Computed values

- ordered Sn0.375Ge0.4375Si0.1875 [#6], neutral tin antisite on the germanium site (site 2 of 7), 32-atom cell: r²SCAN0 calculated max. energy gap near E_F 0.472 eV, calculated HOMO-LUMO gap 0.472 eV
- anatase (titanium dioxide), (101) surface plane, 3.5 Å film: HSE12s calculated energy gap 5.20 eV [experimental value: bulk TiO2 (anatase, I41/amd): band gap = 3.2 eV]
- Ag2CdSnS2Se2 [#5], neutral silver vacancy, 32-atom cell: HLE17 calculated max. energy gap near E_F 1.020 eV, calculated HOMO-LUMO gap 0.000 eV
- PbSn2SSe2 [I4/mmm], (110) surface, 5.9 Å film: HSE ionisation energy 4.27 eV